Calculated properties

With transition-state theory on r²SCAN+rVV10, we obtain for isopropoxodimethylaluminium adsorbed on a full inhibitor layer of butanethiol (bound by BuSH → C4H9* + S* + ½ H2; 2.7 per nm²), less one molecule per cell, on clean (110) surface of tungsten (1.48 nm² periodic slab, gas held at 10 Pa) (remark: not checked against measurements; with estimated vibrations) a base-10 logarithm of the equilibrium fractional coverage of the intact adsorbate at 250 °C, without reactions of 0.0. Calculations on MoOCl4 adsorbed on amorphous Al2O3 with 7.2 OH per nm² (1.11 nm² cell, gas at 10 Pa) with transition-state theory on HSE06-D3(BJ)//r²SCAN+rVV10 (remark: not checked against measurements; includes a surface proton's move; one patch of a glass that a learned potential made; the slab has a lower form) yield a base-10 logarithm of the equilibrium fractional coverage of the intact adsorbate at 250 °C, without reactions of 0.0. Calculations on tetrakis(dimethylamido)hafnium adsorbed on a full inhibitor layer of trimethoxy(phenyl)silane (bound by SiPh(OMe)3 + H* → SiC8H11O2* + CH4O; 2.1 per nm²) on amorphous SiO₂ with 4.1×10¹⁴ OH/cm² (1.45 nm² periodic slab, gas held at 10 Pa) with transition-state theory on rev-vdW-DF2//r²SCAN+rVV10 (remark: not checked against measurements; one patch of a glass that a learned potential made; the slab has a lower form; with estimated vibrations) yield a base-10 logarithm of the equilibrium fractional coverage of the intact adsorbate at 250 °C, without reactions of -8.5. With transition-state theory on r²SCAN+rVV10, we obtain for (ethylcyclopentadienyl)(pyrrolyl)ruthenium adsorbed on bare Co(0001) (0.84 nm² cell, gas at 10 Pa) (remark: crowded by its periodic images; the adsorbed molecule has a nearly broken bond) a base-10 logarithm of the equilibrium fractional coverage of the intact adsorbate at 250 °C, without reactions of 0.0. Calculations on Mo(CO)6 adsorbed on a full inhibitor layer of aniline (bound by aniline → C6H6N* + ½ H2; 2.6 per nm²), less one molecule per cell, on clean (110) surface of molybdenum (1.54 nm² periodic slab, gas held at 10 Pa) with transition-state theory on rev-vdW-DF2//r²SCAN+rVV10 (remark: not checked against measurements; with estimated vibrations) yield a base-10 logarithm of the equilibrium fractional coverage of the intact adsorbate at 250 °C, without reactions of -10.8. With transition-state theory on r²SCAN+rVV10, we obtain for tricarbonyl(trimethylenemethane)ruthenium adsorbed on a full inhibitor layer of aniline (bound by aniline → C6H6N* + H*; 4.5 per nm²) on clean C54-TiSi₂(001) surface (1.57 nm² periodic slab, gas held at 10 Pa) (remark: not checked against measurements; the slab has a lower form; with estimated vibrations) a base-10 logarithm of the equilibrium fractional coverage of the intact adsorbate at 250 °C, without reactions of -10.4. Calculations on HfCl4 adsorbed on a full inhibitor layer of trimethoxy(propyl)silane (bound by Si(nPr)(OMe)3 + H* → SiC5H13O2* + CH4O; 2.5 per nm²), less one molecule per cell, on amorphous HfO₂ with 6.7×10¹⁴ OH/cm² (1.19 nm² periodic slab, gas held at 10 Pa) with transition-state theory on r²SCAN+rVV10 (remark: not checked against measurements; one patch of a glass that a learned potential made; with estimated vibrations) yield a base-10 logarithm of the equilibrium fractional coverage of the intact adsorbate at 250 °C, without reactions of 0.0. Calculations on MoO2Cl2 adsorbed on 4H-SiC(0001), with one H on each top Si atom (0.98 nm² cell, gas at 10 Pa) with transition-state theory on r²SCAN+rVV10 (remark: not checked against measurements; on the hexagonally stacked one of this polytype's two terraces) yield a base-10 logarithm of the equilibrium fractional coverage of the intact adsorbate at 250 °C, without reactions of -10.3. Calculations on (benzene)(1,3-cyclohexadiene)ruthenium adsorbed on a full inhibitor layer of acetylacetone (enol) (bound by Hacac → C5H7O2* + ½ H2; 2.5 per nm²), less one molecule per cell, on clean (0001) surface of ruthenium (1.57 nm² periodic slab, gas held at 10 Pa) with transition-state theory on optB88-vdW//r²SCAN+rVV10 (remark: not checked against measurements; with estimated vibrations) yield a base-10 logarithm of the equilibrium fractional coverage of the intact adsorbate at 250 °C, without reactions of -5.3. Calculations on SiHCl3 adsorbed on silicon (100) surface, 2×1 dimer reconstruction, with one chlorine atom on each dimer atom (1.18 nm² periodic slab, gas held at 10 Pa) with transition-state theory on optB88-vdW//r²SCAN+rVV10 (remark: not checked against measurements) yield a base-10 logarithm of the equilibrium fractional coverage of the intact adsorbate at 250 °C, without reactions of -9.0. Calculations on aniline adsorbed on β-Si₃N₄(0001) with 6.0 OH/nm² and 6.0 NH/nm² (1.50 nm² periodic slab, gas held at 10 Pa) with transition-state theory on r²SCAN+rVV10 (remark: not checked against measurements; the slab has a lower form) yield a base-10 logarithm of the equilibrium fractional coverage of the intact adsorbate at 250 °C, without reactions of -6.3. Calculations on tetrakis(dimethylamido)hafnium adsorbed on a full inhibitor layer of bis(dimethylamino)dimethylsilane (bound by SiMe2(NMe2)2 → SiC6H17N2* + ½ H2; 1.2 per nm²) on clean (111) surface of platinum (1.67 nm² periodic slab, gas held at 10 Pa) with transition-state theory on optB88-vdW//r²SCAN+rVV10 (remark: not checked against measurements; with estimated vibrations) yield a base-10 logarithm of the equilibrium fractional coverage of the intact adsorbate at 250 °C, without reactions of -6.1. With transition-state theory on optB88-vdW//r²SCAN+rVV10, we obtain for H2O adsorbed on a full inhibitor layer of pyridine (bound by pyridine → C5H4N* + ½ H2; 4.5 per nm²) on clean (100) surface of TiN (1.78 nm² periodic slab, gas held at 10 Pa) (remark: r2SCAN+rVV10 missed its lab check on layers' densities and losses) a base-10 logarithm of the equilibrium fractional coverage of the intact adsorbate at 250 °C, without reactions of -4.2. With transition-state theory on optB88-vdW//r²SCAN+rVV10, we obtain for tricarbonyl(trimethylenemethane)ruthenium adsorbed on a full inhibitor layer of aniline (bound by aniline + OH* → C6H6N* + H2O; 4.2 per nm²) on Cu2O(100) with 5.6 bridging OH per nm² (a model of copper's native oxide) (1.43 nm² cell, gas at 10 Pa) (remark: not checked against measurements; with estimated vibrations) a base-10 logarithm of the equilibrium fractional coverage of the intact adsorbate at 250 °C, without reactions of -8.3. With transition-state theory on r²SCAN+rVV10, we obtain for tricarbonyl(trimethylenemethane)ruthenium adsorbed on a full inhibitor layer of hexafluoroacetylacetone (enol) (bound by Hhfac → C5HO2F6* + ½ H2; 2.7 per nm²) on clean (111) surface of copper (1.48 nm² periodic slab, gas held at 10 Pa) (remark: not checked against measurements; with estimated vibrations) a base-10 logarithm of the equilibrium fractional coverage of the intact adsorbate at 250 °C, without reactions of -10.0. Calculations on tetrakis(dimethylamido)hafnium adsorbed on a full inhibitor layer of (dimethylamino)trimethylsilane (bound by SiMe3(NMe2) + H* → SiC3H9* + C2H7N; 3.9 per nm²), less one molecule per cell, on amorphous Ta₂O₅ with 4.7×10¹⁴ OH/cm² (1.27 nm² periodic slab, gas held at 10 Pa) with transition-state theory on HSE06-D3(BJ)//r²SCAN+rVV10 (remark: not checked against measurements; one patch of a glass that a learned potential made; the slab has a lower form; with estimated vibrations) yield a base-10 logarithm of the equilibrium fractional coverage of the intact adsorbate at 250 °C, without reactions of -9.4. Calculations on MoO2Br2 adsorbed on amorphous MoO3 with 4.1 OH per nm² (a model of molybdenum's native oxide) (1.46 nm² cell, gas at 10 Pa) with transition-state theory on ωB97M-V//r²SCAN+rVV10 (remark: not checked against measurements; one patch of a glass that a learned potential made) yield a base-10 logarithm of the equilibrium fractional coverage of the intact adsorbate at 250 °C, without reactions of -7.8. Calculations on (dimethylamino)trimethylsilane adsorbed on bare WC(0001), ending in W (0.88 nm² periodic slab, gas held at 10 Pa) with transition-state theory on rev-vdW-DF2//r²SCAN+rVV10 (remark: not checked against measurements; a lower, reacted state exists) yield a base-10 logarithm of the equilibrium fractional coverage of the intact adsorbate at 250 °C, without reactions of -4.4.